{"formula": "CaLaAl3O7", "sg": "No. 35", "xc": "r2SCAN", "largest longitudinal piezoelectric stress constant [C/m2]": 0.42, "longitudinal d_max [pC/N]": 4.6, "highest shear-mode piezoelectric charge coefficient [pC/N]": 12.3, "magnitude of the hydrostatic piezoelectric coefficient dh [pC/N]": 0.2, "longitudinal piezoelectric g constant maximised over direction [mV m/N]": 40.7, "highest electromechanical coupling constant K² (thickness mode) [%]": 0.7}
{"formula": "Sr3CaMn2O8", "sg": "No. 99", "xc": "r2SCAN+U and HSE06", "largest longitudinal piezoelectric stress constant [C/m2]": 0.25, "longitudinal d_max [pC/N]": 1.5, "highest shear-mode piezoelectric charge coefficient [pC/N]": 4.1, "magnitude of the hydrostatic piezoelectric coefficient dh [pC/N]": 0.8, "longitudinal piezoelectric g constant maximised over direction [mV m/N]": 7.9, "highest electromechanical coupling constant K² (thickness mode) [%]": 0.2}
{"formula": "AgGaS2", "sg": "No. 33", "xc": "r2SCAN", "largest longitudinal piezoelectric stress constant [C/m2]": 0.30, "longitudinal d_max [pC/N]": 5.0, "highest shear-mode piezoelectric charge coefficient [pC/N]": 8.8, "magnitude of the hydrostatic piezoelectric coefficient dh [pC/N]": 0.8, "longitudinal piezoelectric g constant maximised over direction [mV m/N]": 60.7, "highest electromechanical coupling constant K² (thickness mode) [%]": 0.9}
{"formula": "Zn3BeS4", "sg": "No. 160", "xc": "r2SCAN", "largest longitudinal piezoelectric stress constant [C/m2]": 0.10, "longitudinal d_max [pC/N]": 0.9, "highest shear-mode piezoelectric charge coefficient [pC/N]": 1.5, "magnitude of the hydrostatic piezoelectric coefficient dh [pC/N]": 0.1, "longitudinal piezoelectric g constant maximised over direction [mV m/N]": 12.4, "highest electromechanical coupling constant K² (thickness mode) [%]": 0.1}
{"formula": "ZnNiSnF6", "sg": "No. 149", "xc": "r2SCAN+U and HSE06", "largest longitudinal piezoelectric stress constant [C/m2]": 0.30, "longitudinal d_max [pC/N]": 9.3, "highest shear-mode piezoelectric charge coefficient [pC/N]": 20.8, "magnitude of the hydrostatic piezoelectric coefficient dh [pC/N]": 0.0, "longitudinal piezoelectric g constant maximised over direction [mV m/N]": 59.4, "highest electromechanical coupling constant K² (thickness mode) [%]": 0.5}
{"formula": "beta-SeO2", "sg": "Pmc21", "xc": "r2SCAN+rVV10 and r2SCAN", "largest longitudinal piezoelectric stress constant [C/m2]": 1.08, "longitudinal d_max [pC/N]": 37.0, "highest shear-mode piezoelectric charge coefficient [pC/N]": 55.6, "magnitude of the hydrostatic piezoelectric coefficient dh [pC/N]": 26.0, "longitudinal piezoelectric g constant maximised over direction [mV m/N]": 445, "highest electromechanical coupling constant K² (thickness mode) [%]": 30.3}
{"formula": "ZnBeSi2N4", "sg": "I-4", "xc": "r2SCAN", "largest longitudinal piezoelectric stress constant [C/m2]": 0.19, "longitudinal d_max [pC/N]": 0.5, "highest shear-mode piezoelectric charge coefficient [pC/N]": 1.0, "magnitude of the hydrostatic piezoelectric coefficient dh [pC/N]": 0.0, "longitudinal piezoelectric g constant maximised over direction [mV m/N]": 6.9, "highest electromechanical coupling constant K² (thickness mode) [%]": 0.1}
{"formula": "Ca5TiN4F2", "sg": "No. 38", "xc": "r2SCAN", "largest longitudinal piezoelectric stress constant [C/m2]": 1.03, "longitudinal d_max [pC/N]": 24.8, "highest shear-mode piezoelectric charge coefficient [pC/N]": 56.7, "magnitude of the hydrostatic piezoelectric coefficient dh [pC/N]": 0.4, "longitudinal piezoelectric g constant maximised over direction [mV m/N]": 167, "highest electromechanical coupling constant K² (thickness mode) [%]": 8.1}
{"formula": "Cu2ZnSiTe2Se2", "sg": "No. 5", "xc": "r2SCAN", "largest longitudinal piezoelectric stress constant [C/m2]": 0.09, "longitudinal d_max [pC/N]": 1.0, "highest shear-mode piezoelectric charge coefficient [pC/N]": 1.8, "magnitude of the hydrostatic piezoelectric coefficient dh [pC/N]": 0.4, "longitudinal piezoelectric g constant maximised over direction [mV m/N]": 9.6, "highest electromechanical coupling constant K² (thickness mode) [%]": 0.1}
{"formula": "Cu2ZnSiTeSe3", "sg": "No. 8", "xc": "r2SCAN", "largest longitudinal piezoelectric stress constant [C/m2]": 0.05, "longitudinal d_max [pC/N]": 0.7, "highest shear-mode piezoelectric charge coefficient [pC/N]": 1.4, "magnitude of the hydrostatic piezoelectric coefficient dh [pC/N]": 0.4, "longitudinal piezoelectric g constant maximised over direction [mV m/N]": 7.2, "highest electromechanical coupling constant K² (thickness mode) [%]": 0.0}
{"formula": "SrLaMnNbO6", "sg": "No. 7", "xc": "r2SCAN+U and HSE06", "largest longitudinal piezoelectric stress constant [C/m2]": 0.55, "longitudinal d_max [pC/N]": 3.0, "highest shear-mode piezoelectric charge coefficient [pC/N]": 6.0, "magnitude of the hydrostatic piezoelectric coefficient dh [pC/N]": 1.8, "longitudinal piezoelectric g constant maximised over direction [mV m/N]": 10.5, "highest electromechanical coupling constant K² (thickness mode) [%]": 0.4}
{"formula": "MgZnS2", "sg": "No. 26", "xc": "r2SCAN", "largest longitudinal piezoelectric stress constant [C/m2]": 0.39, "longitudinal d_max [pC/N]": 5.6, "highest shear-mode piezoelectric charge coefficient [pC/N]": 8.5, "magnitude of the hydrostatic piezoelectric coefficient dh [pC/N]": 0.2, "longitudinal piezoelectric g constant maximised over direction [mV m/N]": 79.0, "highest electromechanical coupling constant K² (thickness mode) [%]": 1.9}
{"formula": "Ca2GeSiN4", "sg": "No. 82", "xc": "r2SCAN", "largest longitudinal piezoelectric stress constant [C/m2]": 1.59, "longitudinal d_max [pC/N]": 18.8, "highest shear-mode piezoelectric charge coefficient [pC/N]": 87.3, "magnitude of the hydrostatic piezoelectric coefficient dh [pC/N]": 0.0, "longitudinal piezoelectric g constant maximised over direction [mV m/N]": 103, "highest electromechanical coupling constant K² (thickness mode) [%]": 7.4}
{"formula": "Zn2Mo3O8", "sg": "No. 186", "xc": "r2SCAN+U", "largest longitudinal piezoelectric stress constant [C/m2]": 0.20, "longitudinal d_max [pC/N]": 1.0, "highest shear-mode piezoelectric charge coefficient [pC/N]": 2.2, "magnitude of the hydrostatic piezoelectric coefficient dh [pC/N]": 1.0, "longitudinal piezoelectric g constant maximised over direction [mV m/N]": 8.9, "highest electromechanical coupling constant K² (thickness mode) [%]": 0.2}
{"formula": "Ca4Al6O12(SO4)", "sg": "No. 82", "xc": "r2SCAN", "largest longitudinal piezoelectric stress constant [C/m2]": 0.39, "longitudinal d_max [pC/N]": 4.5, "highest shear-mode piezoelectric charge coefficient [pC/N]": 9.0, "magnitude of the hydrostatic piezoelectric coefficient dh [pC/N]": 0.0, "longitudinal piezoelectric g constant maximised over direction [mV m/N]": 67.0, "highest electromechanical coupling constant K² (thickness mode) [%]": 1.7}
{"formula": "Ag2GaBSe4", "sg": "No. 82", "xc": "r2SCAN", "largest longitudinal piezoelectric stress constant [C/m2]": 0.33, "magnitude of the hydrostatic piezoelectric coefficient dh [pC/N]": 0.0}
{"formula": "Sr3ZrV2O9", "sg": "No. 5", "xc": "r2SCAN+U and HSE06", "largest longitudinal piezoelectric stress constant [C/m2]": 2.80, "longitudinal d_max [pC/N]": 11.1, "highest shear-mode piezoelectric charge coefficient [pC/N]": 21.7, "magnitude of the hydrostatic piezoelectric coefficient dh [pC/N]": 6.4, "longitudinal piezoelectric g constant maximised over direction [mV m/N]": 19.0, "highest electromechanical coupling constant K² (thickness mode) [%]": 4.4}
{"formula": "SrLaMnSnO6", "sg": "No. 1", "xc": "r2SCAN+U and HSE06", "largest longitudinal piezoelectric stress constant [C/m2]": 0.46, "longitudinal d_max [pC/N]": 2.2, "highest shear-mode piezoelectric charge coefficient [pC/N]": 3.2, "magnitude of the hydrostatic piezoelectric coefficient dh [pC/N]": 1.1, "longitudinal piezoelectric g constant maximised over direction [mV m/N]": 12.8, "highest electromechanical coupling constant K² (thickness mode) [%]": 0.5}
{"formula": "Sr2MnGaO5", "sg": "Ima2", "xc": "r2SCAN+U and HSE06", "largest longitudinal piezoelectric stress constant [C/m2]": 0.59, "longitudinal d_max [pC/N]": 4.3, "highest shear-mode piezoelectric charge coefficient [pC/N]": 8.4, "magnitude of the hydrostatic piezoelectric coefficient dh [pC/N]": 0.4, "longitudinal piezoelectric g constant maximised over direction [mV m/N]": 31.5, "highest electromechanical coupling constant K² (thickness mode) [%]": 1.2}
{"formula": "Ba2CaSi4B2O14", "sg": "No. 121", "xc": "r2SCAN", "largest longitudinal piezoelectric stress constant [C/m2]": 0.23, "longitudinal d_max [pC/N]": 2.5, "highest shear-mode piezoelectric charge coefficient [pC/N]": 4.4, "magnitude of the hydrostatic piezoelectric coefficient dh [pC/N]": 0.0, "longitudinal piezoelectric g constant maximised over direction [mV m/N]": 38.9, "highest electromechanical coupling constant K² (thickness mode) [%]": 0.5}
{"formula": "CdZnS2", "sg": "P3m1", "xc": "r2SCAN", "largest longitudinal piezoelectric stress constant [C/m2]": 0.34, "longitudinal d_max [pC/N]": 7.5, "highest shear-mode piezoelectric charge coefficient [pC/N]": 13.5, "magnitude of the hydrostatic piezoelectric coefficient dh [pC/N]": 1.1, "longitudinal piezoelectric g constant maximised over direction [mV m/N]": 91.5, "highest electromechanical coupling constant K² (thickness mode) [%]": 1.5}
{"formula": "CdBeTe2", "sg": "No. 33", "xc": "r2SCAN+rVV10 and r2SCAN", "largest longitudinal piezoelectric stress constant [C/m2]": 0.07, "longitudinal d_max [pC/N]": 1.4, "highest shear-mode piezoelectric charge coefficient [pC/N]": 3.1, "magnitude of the hydrostatic piezoelectric coefficient dh [pC/N]": 0.7, "longitudinal piezoelectric g constant maximised over direction [mV m/N]": 15.9, "highest electromechanical coupling constant K² (thickness mode) [%]": 0.1}
{"formula": "Ag2SiO3", "sg": "No. 19", "xc": "r2SCAN", "largest longitudinal piezoelectric stress constant [C/m2]": 0.15, "longitudinal d_max [pC/N]": 3.3, "highest shear-mode piezoelectric charge coefficient [pC/N]": 17.6, "magnitude of the hydrostatic piezoelectric coefficient dh [pC/N]": 0.0, "longitudinal piezoelectric g constant maximised over direction [mV m/N]": 40.9, "highest electromechanical coupling constant K² (thickness mode) [%]": 0.2}
{"formula": "MgInAlS4", "sg": "No. 82", "xc": "r2SCAN", "largest longitudinal piezoelectric stress constant [C/m2]": 0.31, "longitudinal d_max [pC/N]": 5.4, "highest shear-mode piezoelectric charge coefficient [pC/N]": 11.4, "magnitude of the hydrostatic piezoelectric coefficient dh [pC/N]": 0.0, "longitudinal piezoelectric g constant maximised over direction [mV m/N]": 79.3, "highest electromechanical coupling constant K² (thickness mode) [%]": 1.8}
{"formula": "Mg3CdS4", "sg": "No. 215", "xc": "r2SCAN", "largest longitudinal piezoelectric stress constant [C/m2]": 0.35, "longitudinal d_max [pC/N]": 5.8, "highest shear-mode piezoelectric charge coefficient [pC/N]": 10.0, "magnitude of the hydrostatic piezoelectric coefficient dh [pC/N]": 0.0, "longitudinal piezoelectric g constant maximised over direction [mV m/N]": 90.6, "highest electromechanical coupling constant K² (thickness mode) [%]": 1.9}
{"formula": "half-Heusler NbFeSb", "xc": "r2SCAN", "largest longitudinal piezoelectric stress constant [C/m2]": 2.41, "longitudinal d_max [pC/N]": 16.8, "highest shear-mode piezoelectric charge coefficient [pC/N]": 29.1, "magnitude of the hydrostatic piezoelectric coefficient dh [pC/N]": 0.0, "longitudinal piezoelectric g constant maximised over direction [mV m/N]": 39.8, "highest electromechanical coupling constant K² (thickness mode) [%]": 5.5}
{"formula": "Er2Cu2O5", "sg": "No. 33", "xc": "r2SCAN and HSE06", "largest longitudinal piezoelectric stress constant [C/m2]": 0.09, "longitudinal d_max [pC/N]": 0.2, "highest shear-mode piezoelectric charge coefficient [pC/N]": 0.5, "magnitude of the hydrostatic piezoelectric coefficient dh [pC/N]": 0.8, "longitudinal piezoelectric g constant maximised over direction [mV m/N]": 2.3, "highest electromechanical coupling constant K² (thickness mode) [%]": 0.0}
{"formula": "HgCd3Te4", "sg": "No. 121", "xc": "r2SCAN+rVV10 and r2SCAN", "largest longitudinal piezoelectric stress constant [C/m2]": 0.11, "longitudinal d_max [pC/N]": 2.7, "highest shear-mode piezoelectric charge coefficient [pC/N]": 4.7, "magnitude of the hydrostatic piezoelectric coefficient dh [pC/N]": 0.0, "longitudinal piezoelectric g constant maximised over direction [mV m/N]": 23.6, "highest electromechanical coupling constant K² (thickness mode) [%]": 0.1}
{"formula": "Sr4SnSe5", "sg": "No. 79", "xc": "r2SCAN+rVV10 and r2SCAN", "largest longitudinal piezoelectric stress constant [C/m2]": 0.29, "longitudinal d_max [pC/N]": 3.3, "highest shear-mode piezoelectric charge coefficient [pC/N]": 5.8, "magnitude of the hydrostatic piezoelectric coefficient dh [pC/N]": 4.3, "longitudinal piezoelectric g constant maximised over direction [mV m/N]": 22.0, "highest electromechanical coupling constant K² (thickness mode) [%]": 0.6}
{"formula": "V4O5(AsO4)2", "sg": "No. 1", "xc": "r2SCAN and HSE06", "largest longitudinal piezoelectric stress constant [C/m2]": 0.68, "longitudinal d_max [pC/N]": 4.5, "highest shear-mode piezoelectric charge coefficient [pC/N]": 8.7, "magnitude of the hydrostatic piezoelectric coefficient dh [pC/N]": 2.8, "longitudinal piezoelectric g constant maximised over direction [mV m/N]": 33.8, "highest electromechanical coupling constant K² (thickness mode) [%]": 2.0}
{"formula": "Cr4OF11", "sg": "P2", "xc": "r2SCAN+U and HSE06", "largest longitudinal piezoelectric stress constant [C/m2]": 0.08, "longitudinal d_max [pC/N]": 0.5, "highest shear-mode piezoelectric charge coefficient [pC/N]": 1.0, "magnitude of the hydrostatic piezoelectric coefficient dh [pC/N]": 0.6, "longitudinal piezoelectric g constant maximised over direction [mV m/N]": 10.2, "highest electromechanical coupling constant K² (thickness mode) [%]": 0.1}
{"formula": "AgScSe2", "sg": "P212121", "xc": "r2SCAN", "largest longitudinal piezoelectric stress constant [C/m2]": 0.14, "longitudinal d_max [pC/N]": 2.8, "highest shear-mode piezoelectric charge coefficient [pC/N]": 8.0, "magnitude of the hydrostatic piezoelectric coefficient dh [pC/N]": 0.0, "longitudinal piezoelectric g constant maximised over direction [mV m/N]": 14.6, "highest electromechanical coupling constant K² (thickness mode) [%]": 0.1}